{"compound": "MgHg3S4", "space_group": "C2/m, #12", "system": "on the lattice of MgHg3Se4", "method": "GW (G0W0@r²SCAN)", "calculated min. direct gap [eV]": 1.978}